{"formula": "C3≡Si• dangling bond near the SiO2/4H-SiC polar-face interfaces, model 3", "case": "0.6 Å into the 4H-SiC from interface 1, the Si face, (0001), of 4H-SiC against SiO2, total charge 0, reaction: Si• + HF → Si-F + H", "xc": "RPBE", "remark": "one path at one site in one model; the released atom ends up bonded, not free; not checked against measurements", "activation barrier in the forward direction [eV]": 1.11, "reverse reaction barrier [eV]": 3.32, "energy of reaction (final minus initial state) [eV]": -2.22}
{"formula": "O vacancy near the interface of SiO2 on polar Al0.25Ga0.75N surfaces", "case": "3.0 Å into the amorphous SiO2 from interface 1, the metal face, (0001), of Al0.25Ga0.75N against SiO2, total charge 0, reaction: Si-Si + a free H atom → Si• + H-Si, or a bridge of H", "xc": "r2SCAN+rVV10", "remark": "one path at one site in one model; not checked against measurements", "activation barrier in the forward direction [eV]": 0.17, "reverse reaction barrier [eV]": 0.83, "energy of reaction (final minus initial state) [eV]": -0.66}
{"formula": "near-interface Si dangling bond with three Si back-bonds at HfSiO4/Si(001)", "case": "0.5 Å into the Si from interface 2, the lower (001) face of Si against HfSiO4, total charge 0, reaction: Si-F + H2O → Si-OH + HF", "xc": "RPBE", "remark": "one path at one site in one model; an end point may not be fully relaxed; not checked against measurements", "activation barrier in the forward direction [eV]": 0.45, "reverse reaction barrier [eV]": 0.56, "energy of reaction (final minus initial state) [eV]": -0.11}
{"formula": "O vacancy near the interface of SiO2 on polar GaN surfaces", "case": "3.0 Å into the amorphous SiO2 from interface 1, the Ga face, (0001), of GaN against SiO2, total charge 0, reaction: Si-Si + H2O → Si-OH + H-Si", "xc": "r2SCAN+rVV10", "remark": "one path at one site in one model; may include a change elsewhere in the stack; not checked against measurements", "activation barrier in the forward direction [eV]": 1.01, "reverse reaction barrier [eV]": 1.80, "energy of reaction (final minus initial state) [eV]": -0.80}
{"formula": "Si dangling bond with two Si and one O back-bonds near the SiO2/Si(001) interface (model 3)", "case": "0.7 Å into the Si from interface 2, total charge +1, reaction: Si-H + H in a bond of the channel → bare Si + H2", "xc": "HSE", "remark": "one path at one site in one model; the H2 is bound to the site; this method missed its lab check", "activation barrier in the forward direction [eV]": 1.10, "reverse reaction barrier [eV]": 0.73, "energy of reaction (final minus initial state) [eV]": 0.38}
{"formula": "As DB (AsGaIn back-bonded) near Al2O3/In0.5Ga0.5As(001) with As termination", "case": "1.3 Å into the In0.5Ga0.5As from interface 1, the upper As-terminated (001) face of In0.5Ga0.5As against Al2O3, total charge 0, reaction: among the atoms of As-H + HCl, a step that breaks As-H and As-H and forms H-H", "xc": "r2SCAN+rVV10", "remark": "one path at one site in one model; a more direct path may be much lower; not checked against measurements", "activation barrier in the forward direction [eV]": 1.80, "reverse reaction barrier [eV]": 1.04}
{"formula": "Si dangling bond back-bonded to three O atoms near the interface of SiO2 on Si0.5Ge0.5(001) strained to Si", "case": "3.6 Å into the amorphous SiO2 from interface 2, total charge 0, reaction: Si-H + H2O → Si-OH + H2", "xc": "r2SCAN+rVV10", "remark": "one path at one site in one model; an end point may not be fully relaxed; not checked against measurements", "activation barrier in the forward direction [eV]": 1.50}
{"formula": "O vacancy near the interface of monoclinic HfO2(001) on amorphous SiO2", "case": "0.6 Å into the amorphous SiO2 from interface 2, total charge +1, reaction: H in the O vacancy → the vacancy + H on a nearby anion", "xc": "HSE", "remark": "one path at one site in one model; not checked against measurements", "activation barrier in the forward direction [eV]": 2.57}